Simulation summary

| Formula | Case | Method | Remark | Mean bond distance of the stretching bonds [angstrom] |
|---|---|---|---|---|
| α-cristobalite SiO2(101) with 4.9 single silanols per nm² | band of the antisymmetric C-H stretch of CH3 bonded to O (4 modes per cell) at the reacting site after the step O-Hf(OMe)3* + H2S → O-Hf(OMe)2(SH)* + MeOH (earlier: Hf(OMe)4 monomer binds at O-H and loses OMe as MeOH), 1.6 nm² cell | rev-vdW-DF2 | the product may have lower forms | 1.104 |